At the SevenNet-0 (machine-learned potential) level, HfMn$_2$P$_2$ [I4/mmm] shows a min. optical phonon freq. at Γ (imag. as negative) of 93.90 cm-1.
According to MACE-MPA-0 (machine-learned potential), AlGeTaO6 [P42nm] has an enthalpy of formation of -2.63 eV per atom.
According to PET-OMAD-S (machine-learned potential), CuGaClBr$_3$ [P1] has an enthalpy of formation of -0.80 eV per atom.
According to r2SCAN meta-GGA, Ti$_4$Ru$_2$NiAl$_9$ [P4mm] has a lattice parameter a of 3.902 angstrom, a cell parameter along the c axis of 15.50 angstrom, a ρ of 4.892 g cm⁻³ and a mean nearest-neighbour (NN) spacing of 2.676 angstrom.
At the r²SCAN+rVV10 level, TaTi$_4$S$_6$Se$_4$ [P3m1] shows a cell volume per atom of 20.4 Å3/atom.
At the DFT-LDA level, Ba3AsClBr2 [P4/mmm] (on the lattice of Sr3AsClBr2) shows a Hill-averaged shear modulus G$_H$ of 19.14 GPa, a Young's modulus (Voigt–Reuss–Hill average) of 52.31 GPa, a second-order elastic constant C$_{11}$ of 165.4 GPa, a second-order elastic constant C$_{12}$ of 16.92 GPa and a second-order elastic constant C$_{13}$ of 14.66 GPa.
At the DFT (PBEsol) level, InGa$_2$B$_2$P$_5$ [R3m] shows an enthalpy of formation of -0.06 eV per atom.
According to HISS, HgMn$_3$Se$_3$Te [P3m1] (FM state) has a magnetization M of 1.88 μB per atom.
According to DFT (PBEsol), HfTi$_2$N$_3$ [C2/m] (biaxial ε$_∥$ = +0.5%, (010) plane) has a cell volume per atom of 10.2 Å3/atom.
At the PET-OMat-S (machine-learned potential) level, ZrPdCuIn [F$\bar{4}$3m] (in the TiPdCuIn lattice) shows a K$_0$ of 181 GPa.
According to DFT-LDA, MgHf$_3$Ir$_2$NiIn$_2$ [Amm2] has a density of states within about 0.2 eV of the Fermi energy of 0.576 states/eV per atom.
At the SOGGA11 level, Mn$_5$ZnGa$_4$ [P4/mmm] shows a magnetization M of 1.17 μB per atom.
At the HSEsol level, MnP-type molybdenum monoarsenide [Pnma] (+1.5% strain along [010], no Poisson relaxation) shows a density of states within about 0.2 eV of the Fermi energy of 0.349 states/eV per atom, a total energy per atom referenced to zero strain of 3.130 meV per atom and a uniaxial stress σ (positive in tension) of 4.271 GPa.
At the rSCAN level, monoclinic HfO2 [P21/c] shows a harmonic mean of the directional hole effective masses of 2.464 m_0.
According to SevenNet-0 (machine-learned potential), KCaSn$_2$O$_6$ [Cmmm] has a cell volume per atom of 13.7 Å3/atom.
At the r2SCAN meta-GGA level, Ba$_2$Au$_6$AlTl$_5$ [Pm] shows a density of states within about 0.4 eV of the Fermi energy of 0.368 states/eV per atom.
According to MACE-MPA-0 (machine-learned potential), Na$_2$YBiTe$_4$ [P2/m] (remark: without LO-TO splitting) has an ω$_{max}$(Γ) of 167 cm-1.
At the TASK level, Al2CuInO5 [P3m1] shows a magnetization M of 0.01 μB per atom.
At the r2SCAN meta-GGA level, MnNi$_5$ [Imm2] (remark: not the ground state) shows a magnetization M of 0.40 μB per atom.
At the SCAN level, In$_2$Bi$_3$Sb [P$\bar{6}$m2] (-3% uniaxial deformation along [0001]) (remark: doubtful: the k-mesh, or the interpolation on it, may be too coarse) shows a density of states within about 0.2 eV of the Fermi energy of 0.483 states/eV per atom.
At the SevenNet-l3i5 (machine-learned potential) level, Zr4C2PO [R-3m] shows a K$_0$ of 195 GPa.
According to DFT (PBEsol), Ga$_2$BN$_3$ [Imm2] (10 GPa) has a min. optical phonon freq. at Γ (imag. as negative) of 178.1 cm-1.
At the DFT (PBEsol) level, Y$_5$CoHg$_4$ [P4/mmm] (2 GPa) shows a cell volume per atom of 22.7 Å3/atom.
According to MACE-MPA-0 (machine-learned potential), ordered Sn$_2$Se$_{2.5}$S$_{0.5}$ [C2/m] has a Hill-averaged shear modulus G$_H$ of 13.30 GPa, a Young's modulus (Voigt–Reuss–Hill average) of 33.98 GPa, a ν (Hill average) of 0.277, a longitudinal wave velocity of the polycrystalline aggregate of 2.860 km/s, a transverse sound velocity v$_t$ of the polycrystalline aggregate of 1.588 km/s and a Debye temperature from elastic constants of 172.6 K.